Computed values

Task: estimate the GFN1-xTB (tight binding) result for W3MoS2Se6 (space group P3m1) ((0001) biaxial strain, ε = +0.8%).
Answer: energy relative to the unstrained cell 1.441 meV/atom and mean in-plane stress, positive in tension 1.534 GPa

Q: What does GFN1-xTB (tight binding) give for LiAg3Cl2Br2 (space group P4mm) (-2% [100] uniaxial strain)?
A: The energy relative to the unstrained cell is 0.515 meV/atom and the uniaxial stress, positive in tension is -0.355 GPa.

Q: What does PBEsol give for YScN2 (space group P3m1) (+1% biaxial strain in the (0001) plane)?
A: The energy relative to the unstrained cell is 3.245 meV/atom and the mean in-plane stress, positive in tension is 4.082 GPa.

Q: What does PBE give for ordered Hg0.5Zn0.5S (space group R3m) (-2.4% biaxial (11-20) strain at constant perpendicular cell length)?
A: The energy relative to the unstrained cell is 12.41 meV/atom and the mean in-plane stress, positive in tension is -3.701 GPa.

Task: estimate the PET-MAD-S 1.6 (machine-learned potential) result for CuGaSeTe (space group I212121) (+1% biaxial strain in the (001) plane).
Answer: energy relative to the unstrained cell 0.963 meV/atom and mean in-plane stress, positive in tension 0.646 GPa

Task: estimate the PBE result for MgNiH2 (space group P4/mmm) ((001) biaxial strain, ε = +2%) (remark: doubtful).
Answer: energy relative to the unstrained cell 4.845 meV/atom

Task: estimate the PBEsol result for bcc Fe (space group Im-3m) (+2.4% axial strain along [001] at fixed cross-section) (remark: doubtful).
Answer: energy relative to the unstrained cell 6.275 meV/atom and uniaxial stress, positive in tension 7.455 GPa

Task: estimate the PET-OMat-S (machine-learned potential) result for Ba6In5N (space group R-3c) ((11-20) biaxial strain, ε = -2.4%).
Answer: energy relative to the unstrained cell 6.242 meV/atom and mean in-plane stress, positive in tension -1.181 GPa